Calculations on TiVN in P31m with DFT (r2SCAN) yield a bulk elastic modulus of 249 GPa.
Calculations on Ag3ZnIn in P-1 with DFT (r2SCAN) yield a bulk elastic modulus of 85 GPa.
With r2SCAN+rVV10, we obtain for ErNi2P2 in I4/mmm a bulk elastic modulus of 168 GPa.
With DFT-PBEsol, we obtain for CaGaGe in P63/mmc a bulk elastic modulus of 53 GPa.
With r2SCAN+U, we obtain for corundum-type diindium trioxide a bulk elastic modulus of 176 GPa. Experimentally, it has a bulk modulus of 215.1 GPa (hexagonal).
Calculations on Ni5BeB2 in I4/mcm with DFT (r2SCAN) yield a bulk elastic modulus of 230 GPa.
With DFT (r2SCAN), we obtain for Sc4NiBi2 in I4/mcm a bulk elastic modulus of 61 GPa.
Calculations on MnCoCuGe2 in P3m1 with DFT (r2SCAN) yield a bulk elastic modulus of 126 GPa.
With DFT (r2SCAN), we obtain for inverse spinel FeGa2O4 in Imma a bulk elastic modulus of 199 GPa.
With DFT (r2SCAN), we obtain for CoGa4 in R-3m a bulk elastic modulus of 78 GPa.
With DFT (r2SCAN), we obtain for blossite (copper divanadate) a bulk elastic modulus of 81 GPa. In experiments on Cu2V2O7 (phase not stated), the bulk modulus is 64 GPa.
Calculations on Al2BiP in I-42d with DFT (r2SCAN) yield a bulk elastic modulus of 64 GPa.
Calculations on Sc3Ge2S in Immm with DFT (r2SCAN) yield a bulk elastic modulus of 86 GPa.
Calculations on Ca2Cu3Ga6 in P-62m with DFT (r2SCAN) yield a bulk elastic modulus of 74 GPa.
Calculations on PbTe3 in P21/m with r2SCAN+rVV10 yield a bulk elastic modulus of 22 GPa.
With DFT (r2SCAN), we obtain for W2C (tungsten hemicarbide) in Pbcn a bulk elastic modulus of 353 GPa.
With r2SCAN+rVV10, we obtain for Li4La3Sb4 in Immm a bulk elastic modulus of 49 GPa.
With r2SCAN+rVV10, we obtain for In5GeSb3Te in P1 a bulk elastic modulus of 45 GPa.
With r2SCAN+rVV10, we obtain for P2Te2O9 in Cc a bulk elastic modulus of 64 GPa.
Calculations on Th2C2Te in C2/c with DFT (r2SCAN) yield a bulk elastic modulus of 92 GPa.
Calculations on Pa2Co6B in Fm-3m with DFT (r2SCAN) yield a bulk elastic modulus of 209 GPa.
Calculations on Na2CuP in Cmcm with r2SCAN+rVV10 yield a bulk elastic modulus of 39 GPa.
Calculations on CuHg2AlS4 in I-4 with DFT (r2SCAN) yield a bulk elastic modulus of 71 GPa.
With DFT (r2SCAN), we obtain for Pd2Al in Pnma a bulk elastic modulus of 175 GPa.